| Compound | Symmetry | Case | Functional | Remark | Result | measured |
|---|---|---|---|---|---|---|
| In2 O5 V1 | Pnma | - | DFT-HSE06 | - | calculated band gap 2.13 eV | - |
| Ag16 Ge7 Hg8 O32 Tc1 | P2 | - | DFT-r2SCAN | the magnetic order is undecided | largest atom-resolved magnetic moment 0.40 Bohr magnetons; saturation magnetisation μ_0M_s 0.01 T; absolute value of the spin polarization at EF 4 %; ferromagnetic stabilization energy relative to the lowest competing magnetic order 0.0 meV per magnetic atom | - |
| GeAsSe | Pnna | - | HSE06+D3 | - | calculated band gap 1.98 eV | - |
| Ba2 Sn3 Zn1 | Fmmm | - | DFT-r2SCAN | - | average vacancy-set energy 0.85 eV | - |
| Co1 O3 Ra1 | C2/m | - | DFT-r2SCAN | - | formation energy -1.91 eV per atom | - |
| wurtz-stannite Cu₂MgSiS₄ | - | neutral Cu vacancy defect | DFT-r2SCAN | - | M_tot(with vacancy) − M_tot(pristine) 0.00 Bohr magnetons | - |
| Cd2 Cu1 Ga1 S4 | I-42m | - | the study of doping limits (r2SCAN, against HSE06's band edges) | - | upper limit of the Fermi level under n-type doping, measured down from the CBM 0.15 eV; p-type doping limit above the VBM 0.53 eV; minimum of the electron and hole doping limits 0.15 eV | - |
| AsN9 | P21/c | (021) surface | r2SCAN+rVV10 | - | surface energy γ 0.18 J/m^2 | - |
| Hf1 K2 Se3 | C2/m | - | r2SCAN+rVV10 | - | crystal density 4.91 g cm⁻³; energy relative to competing phases -56 meV per atom; E_coh 4.34 eV per atom | - |
| SiC6P2H18Cl4 | P21/c | - | an optimally tuned hybrid | - | calculated band gap 7.39 eV | - |
| Mn1 Pt2 Sc1 | Pmmm | - | DFT-r2SCAN | - | net spin moment 0.00 Bohr magnetons per atom | - |
| Fe4Pt | I4/m | neutral Fe vacancy, Fe-rich | DFT-r2SCAN | - | E_f 1.74 eV | - |
| Hg1 Mg1 Se4 Sn1 | I-4 | (110)-oriented surface | r2SCAN+rVV10 | - | surface energy γ 0.62 J/m^2 | - |
| B20 CrSi | - | - | DFT-r2SCAN | - | formation energy -0.17 eV per atom | formation enthalpy -15 kcal/mol (298 K) |
| Hf1 Sn1 Y1 | P4/nmm | - | DFT-r2SCAN | - | formation energy -0.63 eV per atom | - |
| chalcopyrite Ga₀.₅Al₀.₅As | I-42d | (110)-oriented surface | DFT-r2SCAN | on (110), next to Al and As | energy barrier for H₂ dissociation from the molecularly adsorbed state (r²SCAN) 0.82 eV; kinetic barrier to dissociative adsorption of H₂ gas with the r2SCAN meta-GGA 0.761 eV; DFT-r2SCAN energy of side-by-side H₂ dissociation products -0.22 eV; ETS(H₂ dissociation, r²SCAN) 0.76 eV | - |